Y2ZrN2S2 (#11) | r2SCAN+rVV10 | atomic volume: 18 Å³ per atom
FePdPt intermetallic (#107) | r2SCAN | atomic volume: 14 Å³ per atom
bismuth nickel scandium oxide (BiNi2ScO6) (#146) | r2SCAN+U | atomic volume: 11 Å³ per atom
Ir2SiO7 (#17) | r2SCAN+rVV10 | atomic volume: 11 Å³ per atom
zinc chromium sulfide (Zn2CrS4) (#160) | r2SCAN+rVV10 | atomic volume: 19 Å³ per atom
K2OsNbO6 (Fm-3m) | HSE06 | atomic volume: 12 Å³ per atom
aluminum niobium oxide (Al3NbO6) (#166) | r2SCAN | atomic volume: 10 Å³ per atom
barium copper selenide (Ba2Cu2Se3) (#90) | r2SCAN | atomic volume: 30 Å³ per atom